{"compound": "LaNiZnSi", "space_group": "R3m", "method": "r2SCAN meta-GGA", "formation energy [eV per atom]": -0.54}
{"compound": "Hf2Ti3NbN6", "space_group": "P-3m1", "method": "r2SCAN meta-GGA", "formation energy [eV per atom]": -1.77}
{"compound": "Ti6Al3C2N", "space_group": "Cm", "method": "MACE-MPA-0 (machine-learned potential)", "formation energy [eV per atom]": -0.88}
{"compound": "Cu3VSe3Te", "space_group": "R3m", "method": "HSE06 hybrid DFT", "formation energy [eV per atom]": -0.55}
{"compound": "InCu2PSe4", "space_group": "I-42m", "method": "r2SCAN meta-GGA", "formation energy [eV per atom]": -0.18}
{"compound": "CaAgAl4Ge2", "space_group": "R-3m", "method": "r2SCAN meta-GGA", "formation energy [eV per atom]": -0.30}
{"compound": "B4NPAs2", "space_group": "P-4m2", "method": "PET-OMAD-S (machine-learned potential)", "formation energy [eV per atom]": -0.05}
{"compound": "Ta2AuZn", "space_group": "Cmm2", "method": "TM", "formation energy [eV per atom]": -0.07}
{"compound": "CaPdBi", "space_group": "F-43m", "method": "r2SCAN meta-GGA", "formation energy [eV per atom]": -0.78}
{"compound": "CaPtGe", "space_group": "P63/mmc", "method": "MACE-MPA-0 (machine-learned potential)", "formation energy [eV per atom]": -0.87}
{"compound": "Sn3AsO4F3", "space_group": "R3", "method": "HSE06 hybrid DFT", "remark": "doubtful: it includes the strain energy of another functional's geometry", "formation energy [eV per atom]": -1.70}
{"compound": "Mg2SnSiAs4", "space_group": "I-4", "method": "r²SCAN+D3(BJ)-ATM", "formation energy [eV per atom]": -0.41}
{"compound": "Pd2Ga2Ge", "space_group": "P-3m1", "method": "HSE06 hybrid DFT", "formation energy [eV per atom]": -0.53}
{"compound": "InSnTe3", "space_group": "P-31m", "method": "TPSS", "remark": "doubtful: it includes the strain energy of another functional's geometry", "formation energy [eV per atom]": -0.19}
{"compound": "SrMnSnSb", "space_group": "Cmcm", "method": "DFT-LDA", "remark": "doubtful: it includes the strain energy of another functional's geometry", "formation energy [eV per atom]": -0.14}
{"compound": "RhAg2Ga", "space_group": "P4/mmm", "method": "AM05", "formation energy [eV per atom]": -0.16}
{"compound": "NaRb2TlI6", "space_group": "R-3", "method": "DFT-LDA", "remark": "doubtful: it includes the strain energy of another functional's geometry", "formation energy [eV per atom]": -1.21}
{"compound": "NbW", "space_group": "Cmmm", "method": "AM05", "formation energy [eV per atom]": -0.03}
{"compound": "Mg2LuNbO6", "space_group": "R3", "method": "SevenNet-0 (machine-learned potential)", "formation energy [eV per atom]": -2.94}
{"compound": "In7P6As", "space_group": "R3m", "method": "DFT (PBEsol)", "formation energy [eV per atom]": -0.20}
{"compound": "AgInSnTe3Se", "space_group": "P1", "method": "HSE06 hybrid DFT", "formation energy [eV per atom]": -0.36}
{"compound": "MoInO4", "space_group": "I41md", "method": "DFT-LDA", "remark": "doubtful: it includes the strain energy of another functional's geometry", "formation energy [eV per atom]": -2.08}
{"compound": "BaSeBr", "space_group": "Immm", "method": "DFT (PBEsol)", "formation energy [eV per atom]": -1.89}
{"compound": "La2Rh6BC", "space_group": "Fm-3m", "method": "MACE-MPA-0 (machine-learned potential)", "formation energy [eV per atom]": -0.59}
{"compound": "KCaI3 (potassium calcium iodide)", "space_group": "Cmcm", "method": "optB88-vdW", "remark": "doubtful: it includes the strain energy of another functional's geometry", "formation energy [eV per atom]": -1.97}
{"compound": "NiAlP", "space_group": "F-43m", "method": "DFT (PBEsol)", "formation energy [eV per atom]": -0.58}
{"compound": "WAu5", "space_group": "R32", "method": "DFT (PBEsol)", "formation energy [eV per atom]": 0.34}
{"compound": "YAlSi", "space_group": "P-62m", "method": "HSE06 hybrid DFT", "remark": "doubtful: it includes the strain energy of another functional's geometry", "formation energy [eV per atom]": -0.62}
{"compound": "CaLi2As2", "space_group": "P-3m1", "method": "BEEF-vdW", "formation energy [eV per atom]": -0.60}
{"compound": "Mg2Zn3Te5", "space_group": "R3m", "method": "MACE-MPA-0 (machine-learned potential)", "formation energy [eV per atom]": -0.65}
{"compound": "TiNbGe2Si2", "space_group": "C2", "method": "DFT-LDA", "remark": "doubtful: it includes the strain energy of another functional's geometry", "formation energy [eV per atom]": -0.54}
{"compound": "CaGa2TiO6", "space_group": "R3", "method": "MS-PBEl", "formation energy [eV per atom]": -2.37}